Crystal; System; Functional; Effective coordination number of O; Mean bond length of O [Å]
vacancy-compensated Be-doped Pca2₁ Hf₀.₅Zr₀.₅O₂, Be on 9.38% of cation sites and vacancies on 4.69% of O sites; unstressed, disorder represented by a single Zr₁₅Hf₁₄Be₃O₆₁ quasirandom cell; r2SCAN+rVV10; 3.0; 2.054
vacancy-compensated La-doped Pca2₁ Hf₀.₅Zr₀.₅O₂, La on 12.5% of cation sites and vacancies on 3.12% of O sites; (111) film, εxx = εyy = 0%, single SQS cell (Hf₁₄Zr₁₄La₄O₆₂); r2SCAN+rVV10; 3.2; 2.145